Calculated properties

[optB88-vdW//rev-vdW-DF2] reaction Ru(dmbd)(CO)3* → Ru(CO)3* + dmbd* on Al/Ru-terminated RuAl(110), dmbd: 2,3-dimethylbutadiene (remark: this method puts whole depositions too far uphill): reaction energy with each species adsorbed separately = -1.19 eV
[RPBE//r²SCAN+rVV10] amorphous HfO2 with an unpassivated surface, etch step *HfBr + HBr(g) → *HfBr-Br + H (on 1 O) (HBr splitting its H-Br bond; once the site has reacted with 1 HBr), 1.19 nm^2 surface supercell (remark: not checked against measurements; one patch of a glass that a learned potential made; the product is barely a minimum): reaction energy ΔEr from the isolated reactants to the product = 0.73 eV
[r²SCAN+rVV10] otherwise clean GaP(110), reaction CH3* → CH2* + H* (decomposition of an adsorbed fragment; the group's H moves to a surface P atom that is three or more bonds from its site, and its C atom bonds to a surface Ga atom that is two bonds from its site) at two bonded surface atoms (Ga-CH3 and P-H), 1.25 nm² cell (remark: not checked against measurements): reaction energy ΔE = 2.18 eV, reaction energy (to the product, at the best site found) = 1.28 eV
[optB88-vdW//rev-vdW-DF2] reaction Ir(C2H4)2(Cp)* + H* → Ir(C2H4)2* + CpH* on Ir(211) (remark: this method puts whole depositions too far uphill; an adsorbate's ring lies on the surface, and has nearly left its metal): reaction energy with each species adsorbed separately = -0.59 eV
[optB88-vdW//rev-vdW-DF2] surface Cl-transfer reaction between Al(CH3CH(CH2)CH3)3* and CuCl* yielding Al(CH3CH(CH2)CH3)3Cl* and Cu* on Al/Cu-terminated η2-CuAl(001) (b < c < a) (remark: this method puts whole depositions too far uphill; a pose with a barely broken bond is lower): reaction energy with each species adsorbed separately = 0.21 eV
[RPBE//r²SCAN+rVV10] amorphous Ta2O5 with 4.7 OH/nm², reaction O-H* + O-Hf(NEtMe)3* → (O)2Hf(NEtMe)2* + HNEtMe (later ligand exchange; following O-H* + Hf(NEtMe)4 → O-Hf(NEtMe)3* + HNEtMe; the grafted Hf is bonded to one O and one OH of the surface), periodic surface cell, 1.27 nm² (remark: not checked against measurements; may be largely strain; one patch of a glass that a learned potential made): overall reaction energy, products separated = -1.50 eV, E_rxn, adsorbed final state, no desorption = -1.12 eV, E_des (product) = -0.38 eV
[optB88-vdW//rev-vdW-DF2] dissociation of Ta(CH3)Cl2* into Ta(CH3)Cl* and Cl* on N-terminated ε-TaN(10-11) (remark: this method puts whole depositions too far uphill): reaction energy with each species adsorbed separately = -0.51 eV
[rev-vdW-DF2//r²SCAN+rVV10] clean Rh(111), reaction ZnEt* → Zn* + Et* (further dissociation; following ZnEt2 → ZnEt* + Et*; the grafted Zn is bonded to three Rh of the surface), periodic surface cell, 0.99 nm² (remark: not checked against measurements; its electronic state is in doubt; r2SCAN+rVV10's magnetism here may be an artefact): energy change of the reaction = 0.13 eV, ΔEr to the product at the lowest-energy site found = -0.03 eV
[rev-vdW-DF2] *CH3CH2I → *CH3CHI + *H on PF3*-precovered Ru(0001), 2.9 PF3* nm⁻², cell cross-section 1.02 nm^2 (remark: not checked against measurements; an adsorbed state may be short-lived): reaction energy with each species adsorbed separately = 1.55 eV
[optB88-vdW//rev-vdW-DF2] the reaction AlHBr* → AlBr* + H* on Al-terminated D023-ZrAl3(110) (remark: this method puts whole depositions too far uphill): reaction energy with each species adsorbed separately = 0.13 eV
[rev-vdW-DF2//r²SCAN+rVV10] otherwise clean GaAs(001) with the β2(2×4) reconstruction, reaction Ga(C2H5)2* → GaC2H5* + H* + C2H4(g) (β-hydride elimination; the group's β H atom goes to a surface As atom that is two bonds from its site) at a threefold atom at the trench's edge and the dimer atom that it bears (Ga-H and As-Ga(C2H5)2), periodic surface cell, 2.55 nm² (remark: not checked against measurements; the initial surface has a lower form): overall reaction energy, products separated = 1.97 eV, E_rxn, adsorbed final state, no desorption = 1.59 eV
[optB88-vdW//rev-vdW-DF2] O transfer from adsorbed CH3C(O)CHC(CH2)O to the Ni/Si-terminated NiSi(010) surface (unit cell with b < a < c) to give CH3CCHC(CH2)O* and O* (remark: not checked against measurements): reaction energy with each species adsorbed separately = -0.78 eV
[RPBE//r²SCAN+rVV10] α-cristobalite SiO2(101) with 4.9 single silanols per nm², reaction O-AlBr2* + NH3 → O-AlBr(NH2)* + HBr (co-reactant's ligand exchange; following O-H* + AlBr3 → O-AlBr2* + HBr; the grafted Al is bonded to one O and one OH of the surface), 1.63 nm² cell (remark: not checked against measurements; other bonds change too): overall reaction energy ΔE (isolated reactants → isolated products) = -0.68 eV
[RPBE//rev-vdW-DF2] CHNH2(ads) → CNH2(ads) + H(ads) on Al-terminated Ni2Al3(10-11) (remark: not checked against measurements): reaction energy with each species adsorbed separately = 0.17 eV
[r²SCAN+rVV10//rev-vdW-DF2] scission of surface-bound Hf(NH3)Cl into surface-bound HfCl and NH3 on the Hf/N termination of HfN(100) (remark: this method puts whole depositions too far uphill): reaction energy with each species adsorbed separately = 0.09 eV
[HSE06-D3(BJ)//r²SCAN+rVV10] hydrogen-terminated silicon (111) with one Si-H bond per top-layer atom, etch step (*Si)3Si(OH) + H2O2(g) → (*Si)2Si(OH)2 + *Si(OH) (H2O2 breaking the Si-Si back bond), supercell cross-section 1.15 nm² (remark: not checked against measurements): energy of the product state with respect to the non-interacting reactants = -3.64 eV
[r²SCAN+rVV10//rev-vdW-DF2] the reaction CF2CCHC(CF2)O* → CFCCHC(CF2)O* + F* on Al/Cu-terminated θ-CuAl2(101) (remark: not checked against measurements; the surface itself rearranges): reaction energy with each species adsorbed separately = -1.67 eV
[rev-vdW-DF2] Ni(CH2CHCH2)2(a) → Ni(CH2CHCH2)(a) + CH2CHCH2(a) at the Al-terminated NiAl(100) surface (remark: this method puts whole depositions too far uphill): reaction energy with each species adsorbed separately = -1.14 eV
[HSE06-D3(BJ)//r²SCAN+rVV10] amorphous Si3N4 terminated with 4.3 F atoms and 4.3 NH groups per nm², etch step F2(g) → F (on a further H) + F (on a further N), with the surface's N-H parted, which frees HF (the first reaction of F2 near the Si-N back bond of (*N)3SiF), near the site: one N that starts bonded to Si at 1.74, Si at 1.77 and Si at 1.79 Å, 1.16 nm² cell (remark: not checked against measurements; its edge-sharing tetrahedra may be unusually reactive; one patch of a glass that a learned potential made; one site of one small amorphous model; the surface is metastable, as it has a lower form): energy of the product state with respect to the non-interacting reactants = -1.95 eV
[optB88-vdW//rev-vdW-DF2] reaction SiH3CH3* → SiH2CH3* + H* on Si-terminated tetragonal MoSi2(112) precovered with 1.8 C6H6 per nm², cell cross-section 1.65 nm^2 (remark: not checked against measurements; an adsorbed state may be short-lived): reaction energy with each species adsorbed separately = -0.63 eV
[rev-vdW-DF2//r²SCAN+rVV10] Ge(100)-(2×1), with one F on each dimer atom, etch step (*Ge)2GeF2 + Br(g) → (*Ge)GeBrF2 + *Ge• (Br• breaking the Ge-Ge back bond; once the site has reacted with 1 F2), 1.28 nm² cell (remark: not checked against measurements; without the halogen atom's spin-orbit coupling): reaction energy relative to the separated reactants, at the most favorable site found = -1.60 eV
[RPBE//rev-vdW-DF2] carbon-depositing step CCC* → C2* + C* on mixed cobalt/silicon-terminated CoSi2(110) (remark: not checked against measurements): reaction energy with each species adsorbed separately = 0.46 eV
[r²SCAN+rVV10] bare InAs(110), etch step (*As)2(*AsH)InF → the surface without it + InF(g) (InF leaving; once the site has reacted with 1 HF), 1.57 nm² cell (remark: not checked against measurements; it's only for a move to another site): energy of reaction to the adsorbed products, desorption energy not included = 1.48 eV
[r²SCAN+rVV10] fluorinated (010)-oriented beta-phase Ga2O3, fluorine areal density 11.6×10¹⁴ cm⁻², ligand transfer F* + TiCl4 → Cl* + TiFCl3, which hands Cl to a top Ga atom (originally bonded to 3 F and 2 O; already with 2 Cl in place of as many F), 1.37 nm^2 surface supercell (remark: not checked against measurements; the ligand ends on another atom; the surface is metastable, as it has a lower form): overall reaction energy, separated reactants to separated products = -0.54 eV